DFT results

TaVO4 [P-421m] was studied in GGA-PBE, where its net magnetic moment μ equals 0.33 Bohr magnetons per atom.
Fe7Ni3Rh4 [Pm, no. 6] was studied in GGA-PBEsol, where its net magnetic moment μ equals 1.45 Bohr magnetons per atom.
Within PBE+U, Gd2Ru12As7 [P-3] is found to have a net magnetic moment μ of 0.67 Bohr magnetons per atom.
B4Fe2PtRh [Pm, no. 6] was studied in SCAN, where its net magnetic moment μ equals 0.21 Bohr magnetons per atom.
Ga6HfMn6 [P6/mmm, no. 191] (lattice fixed to that of HfMn6Sn6) was studied in r²SCAN, where its net magnetic moment μ equals 1.57 Bohr magnetons per atom.
rhombohedral bismuth ferrite [R3c, no. 161] was studied in GGA-PBEsol (remark: not the ground state), where its net magnetic moment μ equals 0.64 Bohr magnetons per atom. Experiment gives BiFeO3 (perovskite) a saturation moment per atom of 0.01 μB (in a saturating field, 5 K, weak ferromagnetism of canted antiferromagnet, epitaxial film, SQUID magnetometry).
Within PBE+U, AgAuNi2O4 [P63/mmc] is found to have a net magnetic moment μ of 0.28 Bohr magnetons per atom.
NbRuO4 [P21/c] (at 4 GPa) was studied in vdW-DF-cx, where its net magnetic moment μ equals 0.01 Bohr magnetons per atom.